Simulation summary

1. Ga2SrSb2O7 [#155]: DFT-r2SCAN net spin moment 0.0 μB/atom
2. TaCo3Ga2 [P-3m1]: DFT-PBEsol net spin moment 0.3 μB/atom
3. Ni6MnAs [#225]: DFT-r2SCAN net spin moment 0.9 μB/atom
4. SrV4O9 [P4/n]: DFT-r2SCAN net spin moment 0.0 μB/atom
5. Ti3HgN2 [#194]: DFT-r2SCAN net spin moment 0.0 μB/atom
6. Al4Ga4Mn4Y [#139]: DFT-r2SCAN (remark: the magnetic order is undecided) net spin moment 0.0 μB/atom
7. ZnCa4Se5 [#160]: HSEsol net spin moment 0.0 μB/atom
8. V4Ba3O13 [#15]: DFT-PBEsol net spin moment 0.0 μB/atom
9. Mg5Ag2 [Ibam]: DFT-r2SCAN net spin moment 0.0 μB/atom
10. Y2CaO2 [#139]: r2SCAN+rVV10 net spin moment 0.0 μB/atom
11. BiNaTe2 [#166]: r2SCAN+rVV10 net spin moment 0.0 μB/atom
12. HfCu2Sr2Se5 [#12]: DFT-r2SCAN net spin moment 0.0 μB/atom
13. Ca3SrO4 [#12]: DFT-r2SCAN net spin moment 0.0 μB/atom
14. Ag2GaAlO4 [P-3m1]: DFT-HSE06 net spin moment 0.0 μB/atom
15. Pt3CaO6 [#65]: DFT-r2SCAN net spin moment 0.0 μB/atom
16. SnP2Se3S3 [#146]: r2SCAN+rVV10 net spin moment 0.0 μB/atom
17. TiAmBa2O6 [#123]: DFT-r2SCAN net spin moment 0.0 μB/atom
18. Cs2Se3 [#36]: r2SCAN+rVV10 net spin moment 0.0 μB/atom
19. Cd9Ru4La11 [#65]: DFT-r2SCAN (remark: the magnetic order is undecided) net spin moment 0.0 μB/atom
20. Be3Co [#139]: DFT-r2SCAN net spin moment 0.2 μB/atom
21. L12 NiFe3: DFT-r2SCAN net spin moment 2.3 μB/atom
22. WLuN2 [#2]: r2SCAN+rVV10 net spin moment 0.0 μB/atom
23. PtY2Se [#194]: DFT-r2SCAN net spin moment 0.0 μB/atom
24. CrTlTeO6 [#163]: r2SCAN+U net spin moment 0.0 μB/atom
25. Cr2Ca5N7 [#2]: DFT-r2SCAN net spin moment 0.0 μB/atom
26. BaSrDySbO6 [F-43m]: DFT-r2SCAN (remark: 4f moments left out) net spin moment 0.0 μB/atom
27. Bi2Te4O11 [#15]: r2SCANh net spin moment 0.0 μB/atom
28. V2Si4O11 [P-1]: r2SCAN+U (remark: the magnetic order is undecided) net spin moment 0.0 μB/atom
29. BiGdTe3 [#160]: DFT-r2SCAN net spin moment 0.0 μB/atom
30. wurtzite-derived Mg2SbN3 [#36]: DFT-HSE06 net spin moment 0.0 μB/atom
31. GaLaSe2 [#166]: DFT-HSE06 net spin moment 0.0 μB/atom
32. HgBa2Se3 [#62]: r2SCAN+rVV10 net spin moment 0.0 μB/atom